r²SCAN gives LaAlO3 (LAO) [P21/c, #14] a mean Bader basin volume (La) of 19.5 Å³, a mean Bader basin volume (Al) of 3.6 Å³ and a mean Bader basin volume (O) of 17.8 Å³.

HSE predicts that FrCl [Pm-3m] has a calculated band gap of 5.94 eV.

r²SCAN predicts that Ni2CuAl3 intermetallic [P4/mmm, #123] has a field gradient Vzz (Ni) of 0.56 ×10²¹ V/m², a field gradient's asymmetry (Ni) of 0.00, a quadrupole coupling size (Ni) of 2.20 MHz, a highest NQR line (Ni) of 1.10 MHz, a field gradient Vzz (Cu) of -0.67 ×10²¹ V/m² and a field gradient's asymmetry (Cu) of 0.00.

r²SCAN+rVV10 shifted to the HSE06 gap gives C5H7N5O6 [P-1, #2] an onset of direct absorption at 1 per μm of 4.23 eV, a calculated onset above band gap of 0.00 eV, an onset of direct absorption at 10 per μm of 4.46 eV, a direct absorption at 589 nm of 0.00 per μm and an efficiency of an ideal solar cell 0.5 μm thick by direct absorption of 0.0 %.